Simulation summary

## Li8Pb3(110) slab in C2/m, 4.0 Å film
HISS results
density of states within about 0.2 eV of the Fermi level: 0.140 states/eV per atom

## Mn4PAs3 in Pm
DFT (PBEsol) results
lattice constant a: 5.337 Å
lattice constant b: 3.294 Å
lattice constant c: 5.926 Å

## Ga2AlN3 in P-4m2, neutral Ga-site vacancy (site 2 of 3), 48-atom cell, from the pure elements
r²SCAN+D4 results
remark: doubtful: it includes the strain energy of another functional's geometry
formation energy: 8.00 eV

## Nb5Mo(010) slab in Cmmm, 13.7 Å film
SG4 results
work function: 4.51 eV